DFT results

Compound  Symmetry  System  Functional  Remark  E_surf [J m⁻²]
α′-Ag3In  Pm-3m  (111) surface, 7.2 Å film  DFT-PBEsol  -  0.83
As2Ga2In3P3  R3m  (11-20) surface plane, d_slab = 6.1 Å  r2SCAN+D3(BJ)  doubtful: it includes the strain energy of another functional's geometry  0.84